{"compound": "SnFe6LiGe3", "space_group": "R3m", "system": "ε_biax = -0.8% in the (0001) plane", "method": "GGA-PBEsol", "strain normal to the (0001) plane [%]": 0.589}
{"compound": "AlGaIn2Sb4", "space_group": "P-4m2", "method": "PET-OMat-S+D3(BJ) (machine-learned potential)", "volume [Å³/atom]": 31.9}
{"compound": "Co3Ni5Si8", "space_group": "Pm", "method": "LAK", "density of states within about 0.4 eV of the Fermi level [states/eV per atom]": 0.301}
{"compound": "SnMg8SiGe2", "space_group": "I4/mmm", "method": "LDA", "elastic constant C44 [GPa]": 44.23}